formula  symmetry  theory  result
C14H15FN4O4  #2  r2SCAN+rVV10  electron occupation of the 2p subshell per nitrogen atom 3.6; band center ε_2p − E_VBM of occupied N states -5.08 eV; electron occupation of the 2p subshell per fluorine atom 5.2; band center ε_2p − E_VBM of occupied F states -6.02 eV
Ca2Ni3  Cmce  DFT (r2SCAN)  real part ε_1 of the complex permittivity for 633 nm light -1.2; imaginary relative permittivity (2nk) at 633 nm 19
C8H15NO6  #1  r2SCAN+rVV10  shortest H–O bond length 1.01 angstrom; shortest H–N bond length 1.03 angstrom; shortest C–H bond length 1.09 angstrom; shortest C–O bond length 1.22 angstrom
In8NiY2  #123  DFT (r2SCAN)  spectral reflectance R(λ) at 450 nm 65 %; spectral reflectance R(λ) at 550 nm 67 %; spectral reflectance R(λ) at 633 nm 65 %; spectral reflectance R(λ) at 650 nm 64 %
BiRb2SbO4  #5  DFT (r2SCAN)  energy offset between the first and second valence bands 0.93 eV
Al8Mn4U  #139  DFT (r2SCAN)  ħω_p 3.54 eV; rms electron group velocity at E_F 4.23 ×10⁵ m/s; product of electrical resistivity ρ and carrier mean free path λ 18.8 ×10⁻¹⁶ Ω m²; ħω_p,min 3.19 eV; maximum plasma frequency 3.70 eV; best-axis ρλ 18.2 ×10⁻¹⁶ Ω m²
NOTT-400 (C16H8O10Sc2)  -  r2SCAN+rVV10  shear modulus 9.9 GPa; Young's modulus (Y) 27.3 GPa; Poisson's ratio (μ) 0.38; density ρ 1.02 g cm⁻³; bulk modulus 36.8 GPa; universal anisotropy index (5G_V/G_R + K_V/K_R − 6) 23
SnGe3S4  #6  r2SCAN+rVV10  stiffness coefficient c44 25.9 GPa; stiffness coefficient c55 22.3 GPa; stiffness coefficient c66 41.0 GPa; stiffness coefficient c15 -1.0 GPa; stiffness coefficient c25 1.2 GPa; stiffness coefficient c35 1.1 GPa